## Cd₂ZnTe₃ (No. 156), +1% biaxial strain in the (0001) plane, other dimensions held
AM05 results
calculated E_g: 0.66 eV

## magnesiocoulsonite (MgV₂O₄), +0.8% uniaxial strain along [001]
r2SCAN results
remark: not the ground state; without LO-TO splitting
ω_max(Γ): 683 1/cm